First-principles data

Al3PAs2 (Imm2, No. 44) | DFT (r2SCAN) | isotropic aggregate VP: 6.629 km s⁻¹ | isotropic aggregate VS: 3.800 km s⁻¹ | θD from the mean sound velocity: 448.3 K
Li3AsSe4 (P-43m, No. 215) | SevenNet-0 (machine-learned potential) | isotropic aggregate VP: 3.154 km s⁻¹ | isotropic aggregate VS: 1.596 km s⁻¹ | θD from the mean sound velocity: 183.1 K
Au4Te2SeS (Cm) | DFT (PBEsol) | isotropic aggregate VP: 2.505 km s⁻¹ | isotropic aggregate VS: 1.019 km s⁻¹ | θD from the mean sound velocity: 119.1 K
Zr3CuAu2Ga3Sn3 (P-1, No. 2) | DFT (PBEsol) | isotropic aggregate VP: 4.255 km s⁻¹ | isotropic aggregate VS: 2.130 km s⁻¹ | θD from the mean sound velocity: 269.6 K
Sr2Ga2Al (Immm, No. 71) | DFT (PBEsol) | isotropic aggregate VP: 3.936 km s⁻¹ | isotropic aggregate VS: 2.223 km s⁻¹ | θD from the mean sound velocity: 245.5 K
BaCa3Pd (Pm-3m, No. 221) | DFT (PBEsol) | isotropic aggregate VP: 3.535 km s⁻¹ | isotropic aggregate VS: 1.901 km s⁻¹ | θD from the mean sound velocity: 189.3 K
NbIrZn (Cmcm, No. 63) | DFT (PBEsol) | isotropic aggregate VP: 5.040 km s⁻¹ | isotropic aggregate VS: 2.446 km s⁻¹ | θD from the mean sound velocity: 328.4 K
Ba2CrNbO6 (Fm-3m, No. 225) | MACE-MPA-0 (machine-learned potential) (remark: not the ground state) | isotropic aggregate VP: 6.459 km s⁻¹ | isotropic aggregate VS: 3.650 km s⁻¹ | θD from the mean sound velocity: 505.6 K
ordered Mg2Si0.5Ge0.5O4 (F-43m, No. 216) | DFT (PBEsol) | isotropic aggregate VP: 8.949 km s⁻¹ | isotropic aggregate VS: 5.213 km s⁻¹ | θD from the mean sound velocity: 805.6 K
NiAlSn (F-43m, No. 216) | PET-OMat-S (machine-learned potential) | isotropic aggregate VP: 4.862 km s⁻¹ | isotropic aggregate VS: 2.422 km s⁻¹ | θD from the mean sound velocity: 311.6 K
CaAl2O4 (calcium monoaluminate) (Fd-3m, No. 227) | SevenNet-l3i5+D3(BJ) (machine-learned potential) | isotropic aggregate VP: 7.918 km s⁻¹ | isotropic aggregate VS: 3.513 km s⁻¹ | θD from the mean sound velocity: 532.9 K
GaNbO4 (gallium orthoniobate) (F-43m, No. 216) | SevenNet-0 (machine-learned potential) | isotropic aggregate VP: 6.490 km s⁻¹ | isotropic aggregate VS: 2.511 km s⁻¹ | θD from the mean sound velocity: 286.1 K
ScAl4Sb3P2 (P1, No. 1) | DFT (PBEsol) | isotropic aggregate VP: 4.821 km s⁻¹ | isotropic aggregate VS: 2.296 km s⁻¹ | θD from the mean sound velocity: 259.1 K
Zn3HgSSe2Te (Pmm2) | DFT (PBEsol) | isotropic aggregate VP: 3.887 km s⁻¹ | isotropic aggregate VS: 1.992 km s⁻¹ | θD from the mean sound velocity: 229.3 K
Y3ScS4 (Pm-3m) | DFT (PBEsol) | isotropic aggregate VP: 6.048 km s⁻¹ | isotropic aggregate VS: 3.251 km s⁻¹ | θD from the mean sound velocity: 400.7 K
MgCuAgSiSe4 (I-4, No. 82) | PBEsol+D3(BJ)-ATM | isotropic aggregate VP: 4.266 km s⁻¹ | isotropic aggregate VS: 1.886 km s⁻¹ | θD from the mean sound velocity: 225.1 K
Pt7Ga (Fm-3m) | PET-OMat-S (machine-learned potential) | isotropic aggregate VP: 3.816 km s⁻¹ | isotropic aggregate VS: 1.458 km s⁻¹ | θD from the mean sound velocity: 197.6 K
TaRhCoMn (I-4m2, No. 119) | DFT (PBEsol) | isotropic aggregate VP: 5.321 km s⁻¹ | isotropic aggregate VS: 2.840 km s⁻¹ | θD from the mean sound velocity: 401.4 K
BaSr5Se3Te3 (Cm) | DFT (PBEsol) | isotropic aggregate VP: 3.806 km s⁻¹ | isotropic aggregate VS: 2.208 km s⁻¹ | θD from the mean sound velocity: 225.8 K
TaPtCu4 (F-43m, No. 216) | EAM (force field) | isotropic aggregate VP: 4.464 km s⁻¹ | isotropic aggregate VS: 2.207 km s⁻¹ | θD from the mean sound velocity: 315.3 K
In4AlGaAs4Sb2 (P1, No. 1) | PET-OMAD-S (machine-learned potential) | isotropic aggregate VP: 3.980 km s⁻¹ | isotropic aggregate VS: 2.155 km s⁻¹ | θD from the mean sound velocity: 235.2 K
K2CdF6 (Fm-3m) | DFT-LDA | isotropic aggregate VP: 3.592 km s⁻¹ | isotropic aggregate VS: 1.436 km s⁻¹ | θD from the mean sound velocity: 201.7 K
KNaCdSn (F-43m, No. 216) | PET-MAD-S 1.6 (machine-learned potential) | isotropic aggregate VP: 3.099 km s⁻¹ | isotropic aggregate VS: 1.733 km s⁻¹ | θD from the mean sound velocity: 191.5 K
EuScZn4 (Pmmm, No. 47) | hybrid DFT (HSE06) | isotropic aggregate VP: 3.820 km s⁻¹ | isotropic aggregate VS: 2.225 km s⁻¹ | θD from the mean sound velocity: 270.0 K
NbNiSi (Imma, No. 74) | DFT (PBEsol) | isotropic aggregate VP: 7.323 km s⁻¹ | isotropic aggregate VS: 4.213 km s⁻¹ | θD from the mean sound velocity: 594.6 K
MgLu2O4 (Fd-3m, No. 227) | PET-OMat-S+D3(BJ) (machine-learned potential) | isotropic aggregate VP: 5.269 km s⁻¹ | isotropic aggregate VS: 2.822 km s⁻¹ | θD from the mean sound velocity: 395.3 K
In3PAs2 (Imm2) | DFT (r2SCAN) | isotropic aggregate VP: 4.399 km s⁻¹ | isotropic aggregate VS: 2.418 km s⁻¹ | θD from the mean sound velocity: 265.7 K
TaCoCuAl (F-43m, No. 216) | DFT (PBEsol) | isotropic aggregate VP: 5.213 km s⁻¹ | isotropic aggregate VS: 2.405 km s⁻¹ | θD from the mean sound velocity: 342.0 K
TiTaNb2 (F-43m, No. 216) | PET-OMAD-S (machine-learned potential) | isotropic aggregate VP: 4.120 km s⁻¹ | isotropic aggregate VS: 1.454 km s⁻¹ | θD from the mean sound velocity: 190.4 K
ordered TiAuIn1.5Ga0.5 (Fmmm, No. 69) | DFT (PBEsol) | isotropic aggregate VP: 4.148 km s⁻¹ | isotropic aggregate VS: 2.133 km s⁻¹ | θD from the mean sound velocity: 271.4 K
BeZnS2 (Pmc2_1, No. 26) | DFT (PBEsol) | isotropic aggregate VP: 6.545 km s⁻¹ | isotropic aggregate VS: 3.649 km s⁻¹ | θD from the mean sound velocity: 474.3 K
Pb3P4 (P-43m, No. 215) | PET-OMat-S (machine-learned potential) | isotropic aggregate VP: 3.002 km s⁻¹ | isotropic aggregate VS: 1.757 km s⁻¹ | θD from the mean sound velocity: 190.5 K